{"formula": "N (interstitial) at the CoSi₂(111)∥Ru(0001) coincidence interface (CoSi₂ termination: Si)", "case": "Γ = 1/0.86 atoms/nm², 7:13 interface supercell, twisted by 5.2°, Ru lattice strained 2% and 2%", "xc": "r2SCAN", "remark": "not checked against measurements; an idealized interface, with no sites tried inside the Ru; the conductor would break within itself first", "free-surface segregation energy from an interstitial site in bulk CoSi2 (negative if bound) (solute on the Ru fracture surface) [eV]": -2.99}
{"formula": "interstitial O at the coincidence interface of Si-terminated CoSi2(111) with Ti(0001)", "case": "one solute atom per 0.86 nm², matched at 7:12 surface cells, rotated by 10.9°, Ti strained by -2.2% and -2.2%", "xc": "r2SCAN", "remark": "not checked against measurements; an idealized interface, with no sites tried inside the Ti; the partner has distorted; the fracture surfaces are metastable; the host has moments that may be an artifact; the interface was relaxed in a higher electronic state; the conductor would break within itself first", "free-surface segregation energy from an interstitial site in bulk CoSi2 (negative if bound) (solute on the Ti fracture surface) [eV]": -5.01}
{"formula": "interstitial F at the Si-terminated CoSi₂(111)–N-terminated WC-type TaN(0001) coincidence boundary", "case": "areal solute density 1/0.86 nm⁻², commensurate 7:12 surface cells, θ = 10.9°, ε(TaN) = -2.2%, -2.2%", "xc": "r2SCAN", "remark": "not checked against measurements; an idealized interface, with no sites tried inside the TaN; a lower structure may exist; the clean interface may be only metastable; the fracture surfaces are metastable; the conductor would break within itself first", "free-surface segregation energy (interstitial, bulk CoSi₂ reference, solute on the CoSi₂ fracture face, negative = binding) [eV]": -4.40}
{"formula": "interstitial H at the coincidence interface of Si-terminated CoSi2(111) with β-Si3N4(0001)", "case": "one solute atom per 0.49 nm², matched at 4:1 surface cells, rotated by 0°, Si3N4 strained by -1.2% and -1.2%", "xc": "r2SCAN", "remark": "not checked against measurements; an idealized interface, with no sites tried inside the Si3N4; may not be fully relaxed; the fracture surfaces are metastable; includes a transfer of charge that parted faces wouldn't have", "E_seg,FS (interstitial site in bulk CoSi₂, solute on the Si₃N₄ fracture surface, negative if favourable) [eV]": -1.95}